Relaxed structures from a DFT study of Sn on W's site beside an adatom of H in free-standing monolayer 2H-WSe2

They can include metastable forms and reference structures, such as a clean host or a free molecule. Learned potentials proposed many of the starting structures, and made any amorphous part.

A slab (HSe72SnW35, net moment 1 μB), relaxed in rev-vdW-DF2:
109
Lattice="19.8263 0 0 -9.9132 17.1701 0 0 0 19" pbc="T T F"
Se -0.101 2.258 7.094
Se -8.007 15.953 7.093
Se 3.337 1.926 7.208
Se 1.665 4.878 7.237
Se -4.856 16.172 7.237
Se 6.635 1.903 7.278
Se 9.92 1.905 7.315
Se 13.203 1.9 7.346
Se 4.967 4.794 7.278
Se 8.266 4.771 7.307
Se 11.56 4.766 7.329
Se 14.849 4.778 7.333
Se -1.709 4.904 7.265
Se 6.61 7.637 7.315
Se 9.908 7.627 7.33
Se 13.212 7.627 7.331
Se -3.319 7.664 7.321
Se -0.002 7.682 7.306
Se 3.311 7.667 7.301
Se -4.935 10.463 7.32
Se -1.638 10.501 7.318
Se 1.659 10.511 7.322
Se 4.953 10.496 7.336
Se 8.248 10.483 7.346
Se 11.563 10.469 7.334
Se -6.521 13.237 7.266
Se -3.261 13.326 7.306
Se 6.575 13.342 7.346
Se 0.02 13.351 7.322
Se -1.617 16.203 7.3
Se 1.654 16.211 7.336
Se 4.929 16.192 7.345
Se 16.477 1.884 7.364
Se 9.871 13.325 7.364
Se 3.311 13.358 7.363
Se 8.26 16.215 7.61
Sn 0.472 0.272 8.652
W 4.961 2.864 8.931
W -1.734 3.031 8.949
W 1.702 2.97 8.877
W -8.156 14.152 8.949
W -6.489 17.158 8.877
W 9.909 0.001 9.002
W 8.259 2.859 8.982
W 11.548 2.86 9.013
W 14.845 2.877 9.023
W 6.606 5.722 8.982
W 9.904 5.717 9.005
W 13.204 5.728 9.015
W -3.322 5.773 9.005
W -0.009 5.763 8.963
W 3.305 5.751 8.962
W -1.656 8.604 9.003
W 1.658 8.603 8.995
W 4.955 8.58 9.002
W 8.252 8.57 9.013
W 11.563 8.57 9.015
W 14.867 8.583 9.015
W -6.574 11.406 9.006
W -3.289 11.433 9.003
W 0.006 11.45 9.01
W 3.299 11.436 9.024
W 6.586 11.436 9.034
W 9.914 11.416 9.023
W -4.927 14.28 8.963
W -1.634 14.304 8.995
W 1.641 14.309 9.024
W -3.28 17.156 8.962
W 3.285 17.155 9.034
W 8.174 14.167 9.1
W 4.951 14.305 9.063
W 6.442 17.164 9.1
Se 3.285 1.896 10.568
Se 6.587 1.905 10.638
Se -0.066 2.032 10.556
Se 1.654 4.784 10.632
Se 4.943 4.751 10.638
Se -8.186 16.097 10.557
Se -4.942 16.21 10.633
Se 9.89 1.909 10.684
Se 13.192 1.917 10.703
Se 16.519 1.965 10.687
Se 8.244 4.759 10.672
Se 11.549 4.769 10.693
Se 14.857 4.792 10.696
Se -1.661 4.856 10.683
Se 0.006 7.644 10.669
Se 3.301 7.623 10.673
Se 6.598 7.609 10.684
Se 9.905 7.616 10.693
Se 13.213 7.627 10.7
Se -3.305 7.656 10.698
Se -4.935 10.479 10.698
Se -1.643 10.498 10.694
Se 1.646 10.487 10.698
Se 4.94 10.461 10.705
Se 8.257 10.465 10.703
Se 11.58 10.469 10.696
Se -6.539 13.303 10.683
Se 3.276 13.338 10.713
Se 9.962 13.322 10.688
Se -3.29 13.353 10.669
Se -0.008 13.351 10.698
Se -1.66 16.216 10.674
Se 1.617 16.217 10.704
Se 6.543 13.277 10.782
Se 4.857 16.197 10.782
Se 8.184 16.172 10.76
H 7.343 15.687 11.907

A slab (HSe72SnW35, charge -1), relaxed in rev-vdW-DF2:
109
Lattice="19.8263 0 0 -9.9132 17.1701 0 0 0 19" pbc="T T F"
Se -0.096 2.245 7.113
Se -8.017 15.965 7.113
Se 3.318 1.916 7.232
Se 1.662 4.878 7.237
Se -4.857 16.17 7.237
Se 6.628 1.902 7.28
Se 9.919 1.904 7.314
Se 13.202 1.9 7.344
Se 4.961 4.789 7.28
Se 8.263 4.771 7.307
Se 11.56 4.767 7.327
Se 14.851 4.779 7.333
Se -1.706 4.892 7.273
Se 6.608 7.638 7.315
Se 9.908 7.628 7.327
Se 13.213 7.628 7.33
Se -3.317 7.663 7.317
Se -0.004 7.68 7.306
Se 3.31 7.668 7.301
Se -4.936 10.466 7.317
Se -1.639 10.501 7.317
Se 1.659 10.512 7.32
Se 4.952 10.5 7.33
Se 8.246 10.484 7.344
Se 11.564 10.472 7.334
Se -6.53 13.247 7.273
Se -3.264 13.327 7.306
Se 0.02 13.351 7.32
Se -1.618 16.202 7.301
Se 1.656 16.209 7.33
Se 16.469 1.893 7.351
Se 6.586 13.348 7.351
Se 9.874 13.316 7.351
Se 3.313 13.36 7.358
Se 4.939 16.2 7.351
Se 8.292 16.234 7.622
Sn 0.481 0.278 8.708
W 4.957 2.862 8.935
W 1.686 2.991 8.893
W -6.48 17.135 8.893
W 8.256 2.857 8.981
W 11.548 2.862 9.01
W 14.846 2.874 9.02
W 18.073 3.013 8.954
W 6.602 5.722 8.981
W 9.904 5.718 9.001
W 13.203 5.728 9.011
W -3.318 5.777 9.004
W -0.004 5.764 8.965
W 3.301 5.753 8.963
W -4.956 8.586 9.012
W -1.657 8.604 9
W 1.656 8.605 8.993
W 4.953 8.586 9
W 8.252 8.57 9.01
W 11.562 8.571 9.011
W -6.569 11.408 9.004
W -3.29 11.432 9.001
W 3.3 11.439 9.02
W 6.582 11.435 9.03
W 9.912 11.42 9.02
W 0.006 11.45 9.007
W 11.646 14.145 8.954
W -4.924 14.285 8.965
W -1.633 14.302 8.993
W 1.643 14.308 9.02
W -3.281 17.153 8.963
W -0.001 17.167 8.999
W 3.28 17.153 9.029
W 16.382 0.018 9.092
W 8.207 14.178 9.092
W 4.95 14.305 9.057
Se 3.278 1.893 10.569
Se 6.586 1.903 10.638
Se -0.061 2.051 10.582
Se 1.655 4.799 10.645
Se 4.941 4.752 10.638
Se -8.167 16.093 10.583
Se -4.93 16.204 10.645
Se 9.89 1.907 10.679
Se 13.192 1.916 10.698
Se 16.51 1.971 10.694
Se -1.661 4.849 10.679
Se 8.242 4.759 10.667
Se 11.55 4.769 10.689
Se 14.857 4.793 10.691
Se 0.004 7.647 10.667
Se 3.301 7.629 10.67
Se 6.597 7.612 10.679
Se 9.905 7.618 10.689
Se 13.214 7.629 10.694
Se -3.304 7.657 10.697
Se -4.934 10.48 10.697
Se -1.643 10.498 10.69
Se 1.646 10.489 10.694
Se 4.939 10.467 10.702
Se 8.255 10.466 10.699
Se 11.579 10.47 10.691
Se -6.544 13.307 10.679
Se 3.28 13.341 10.709
Se 9.962 13.312 10.695
Se -3.288 13.35 10.667
Se -0.006 13.351 10.694
Se -1.656 16.214 10.67
Se 1.621 16.215 10.702
Se 6.557 13.286 10.764
Se 4.871 16.205 10.764
Se 8.199 16.181 10.753
H 7.344 15.687 11.887
